{"formula": "SbSi6N7", "sg": "P31c", "case": "(10-10) surface", "xc": "DD-RSH-CAM, as a correction to r2SCAN", "IP (DD-RSH-CAM, most stable surface) [eV]": 6.01, "electron affinity χ calculated with DD-RSH-CAM [eV]": 2.04}
{"formula": "Ba2PbB6O12 (0001) surface", "sg": "R-3", "xc": "DD-RSH-CAM, with the vacuum from r2SCAN", "IP (DD-RSH-CAM, most stable surface) [eV]": 6.56}
{"formula": "cesium lead oxide Cs2Pb2O3", "sg": "I4_1/a", "case": "(001) facet", "xc": "DD-RSH-CAM, as a correction to r2SCAN", "IP (DD-RSH-CAM, most stable surface) [eV]": 4.72, "electron affinity χ calculated with DD-RSH-CAM [eV]": -0.10}
{"formula": "Ba2SnB6O12 (0001) surface", "sg": "R-3", "xc": "DD-RSH-CAM, with the vacuum from r2SCAN", "IP (DD-RSH-CAM, most stable surface) [eV]": 5.96}
{"formula": "K8SiTe3F6", "sg": "Pm-3m", "case": "(111) surface", "xc": "DD-RSH-CAM, as a correction to r2SCAN", "IP (DD-RSH-CAM, most stable surface) [eV]": 4.92, "electron affinity χ calculated with DD-RSH-CAM [eV]": 0.21}
{"formula": "Cs2Li2SeS (001) surface", "sg": "Pmma", "xc": "DD-RSH-CAM, as a correction to r2SCAN", "IP (DD-RSH-CAM, most stable surface) [eV]": 3.11, "electron affinity χ calculated with DD-RSH-CAM [eV]": -1.29}